Computed values

[DFT (PBE)] half-Heusler yttrium palladium bismuthide (remark: without LO-TO splitting): maximum zone-center phonon frequency (no LO-TO splitting) = 153 cm⁻¹
[rev-vdW-DF2] MoWS2Se2 (P-6m2) (remark: without LO-TO splitting): maximum zone-center phonon frequency (no LO-TO splitting) = 445 cm⁻¹